Within r²SCAN, rutile GeO2 (P42/mnm) with Nb on 6.25% of the Ge sites (2.2×10²¹ cm⁻³) (periodic array of neutral dopants, at the undoped r2SCAN lattice, site symmetry mmm) (remark: not checked against measurements) is found to have a mean bond distance between the niobium atom and its first neighbours of 1.995 angstrom, a shortest bond length around Nb of 1.990 angstrom, a maximum Nb–ligand bond length of 1.997 angstrom, a Nb offset from the regular lattice position of 0.00 angstrom, a M_tot per dopant of 1 μB and an average distance from the original host atom to its nearest neighbors before substitution of 1.888 angstrom.